Within DFT (LDA), rutile TiO2 with 1 Sn for Ti in 8 formula units ((110) film clamped to the lattice of IrO2, space group P1) (remark: not checked against measurements) is found to have a strain energy relative to the unstrained cell of 127.6 meV per formula unit, an average in-plane stress (tensile positive) of 5.8 GPa, an in-plane epitaxial strain applied through basal lattice constant a (positive for tension) of -3.01 % and an in-plane strain ε∥ applied via c (> 0 for tension) of 6.32 %.

Within optB88-vdW on rev-vdW-DF2 geometries, an ordered monolayer of the silanetriol C4H12O3Si (O-H* + R-Si(OH)3 → O-Si(OH)2R* + H2O, R = butyl) on hydroxylated α-Al2O3(0001) (15.3 bridging OH/nm²) (5.11 molecules per nm², 1 per cell) (remark: not checked against measurements; the silanes aren't cross-linked) is found to have a reaction energy per molecule relative to the uncoated surface and gas-phase molecules (negative = favorable) of -0.48 eV.